{"formula": "As2 Ge2 K1 Na1", "sg": "P3m1", "case": "(11-20) facet, t_film = 3.8 Å", "xc": "DFT-r2SCAN", "E_surf [J/m²]": 0.41}
{"formula": "Cr1 In1 S3", "sg": "Cmc21", "case": "nanosheet, 1-layer slab", "xc": "rVV10", "largest atomic spin magnetic moment [μ_B]": 2.826}
{"formula": "Cd1 Hg2 Te5 Zn2", "sg": "P1", "case": "Al_Zn (site 2 of 2), 1 in every 6 substituted", "xc": "DFT-PBEsol", "remark": "doubtful: the k-mesh, or the interpolation on it, may be too coarse", "substitution energy [eV]": 0.60}
{"formula": "Pd2CuSn4", "sg": "C2/m", "xc": "r²SCAN+D3(BJ)-ATM", "theoretical bandgap [eV]": 0.00}
{"formula": "Al2 Se1 Sn1", "sg": "I-42d", "xc": "DFT-r2SCAN", "bulk modulus B_0 [GPa]": 52}
{"formula": "Sr2CoCuP2", "sg": "P-6m2", "case": "neutral P vacancy (next to 3 Cu), 24-atom cell, from the pure elements", "xc": "DFT-HSE06", "remark": "doubtful: it includes the strain energy of another functional's geometry", "defect formation enthalpy ΔH_f [eV]": 2.63}
{"formula": "zinc silicate", "sg": "I-42d", "case": "H_O, 1 in every 16 substituted", "experiment": "undoped Zn2SiO4 (willemite, R-3): band gap 5.4 eV", "xc": "CAM-B3LYP", "remark": "doubtful", "theoretical largest gap near E_F [eV]": 3.992}
{"formula": "TeSeF", "sg": "P-1", "xc": "SevenNet-0+D3(BJ) (machine-learned potential)", "remark": "doubtful: it relaxed to a cell whose proportions differ from the given one's by over 8%", "Voigt–Reuss–Hill shear modulus [GPa]": 9.31, "E_Hill [GPa]": 24.64, "Poisson's ratio (Voigt–Reuss–Hill average)": 0.323}
{"formula": "Cd7 S1 Te6", "sg": "R3m", "xc": "r²SCANh", "theoretical largest gap near E_F [eV]": 1.293, "theoretical energy of the lowest unoccupied state relative to the highest occupied state [eV]": 1.293}
{"formula": "C1 Hf6 N6 Zr1", "sg": "R3m", "case": "neutral V_Hf (site 3 of 6), 42 atoms/cell", "xc": "DFT-r2SCAN", "mean outward relaxation of the nearest neighbours around the defect [Å]": 0.112, "largest host-atom relaxation distance [Å]": 0.122}
{"formula": "Ag1 Ca6 Ga5", "sg": "Cmmm", "case": "(100) facet, t_film = 7.7 Å", "xc": "DFT (LDA)", "remark": "doubtful: it includes the strain energy of another functional's geometry", "E_surf [J/m²]": 0.89}
{"formula": "Al4 Co2 Ni1", "sg": "R3m", "case": "(11-20) facet, t_film = 4.1 Å", "xc": "DFT-HSE06", "remark": "doubtful", "spin polarization P close to the Fermi level [%]": 5.57}